With r2SCAN meta-GGA, we obtain for the HfCoP (101) surface (Pnma) (non-spin-polarized) a surface energy of 2.2 J/m^2. With r2SCAN+rVV10, we obtain for the CuNi2Te2 (010) surface (Pmm2) (non-spin-polarized) a surface energy of 0.5 J/m^2. With DFT (PBEsol), we obtain for the (111) surface of perovskite-type YRh3B (Pm-3m) a surface energy of 2.4 J/m^2. Calculations on the Ge8AsTe (021) surface (Cmc2_1) with r2SCAN+D4 (remark: may be polar) yield a surface energy of 0.9 J/m^2. With r2SCAN meta-GGA, we obtain for the Be2SiS2Br4 (100) surface (Ibam) a surface energy of 0.0 J/m^2. Calculations on the Ti2RuIr2Ge2 (01-15) surface (R3m) with r2SCAN meta-GGA (remark: may be polar) yield a surface energy of 2.1 J/m^2. With r2SCAN meta-GGA, we obtain for the (110) surface plane of beta-brass (CuZn) a surface energy of 1.4 J/m^2. With r2SCAN+rVV10, we obtain for the Ba3HfSnSe4S3 (10-10) surface (P6_3) a surface energy of 0.6 J/m^2. With r2SCAN meta-GGA, we obtain for the (51-2) surface of Hf2Zn2GeSi (C2/m) a surface energy of 1.4 J/m^2. With r2SCAN+rVV10, we obtain for the AcAt3 (12-30) surface (P6_3/m) (remark: perhaps lowered by a distortion) a surface energy of 0.2 J/m^2. Calculations on the Zr2NbGe2 (121) surface (Immm) with r2SCAN meta-GGA yield a surface energy of 1.6 J/m^2. Calculations on the Hf2Cu2Ga3 (041) surface (Cmcm) with r2SCAN meta-GGA yield a surface energy of 1.8 J/m^2. With r2SCAN meta-GGA, we obtain for the HfTaTc2 (110) surface (Fm-3m) a surface energy of 2.8 J/m^2. Calculations on the Mg2TlSn2As5 (01-1) surface (P1) with r2SCAN meta-GGA (remark: perhaps lowered by a distortion) yield a surface energy of 0.6 J/m^2. Calculations on the (11-20) surface of GaAlF6 (R-3) with r2SCAN meta-GGA yield a surface energy of 1.0 J/m^2. Calculations on the Al7Sb2Te8 (01-1) surface (P1) with r2SCAN+rVV10 yield a surface energy of 0.3 J/m^2.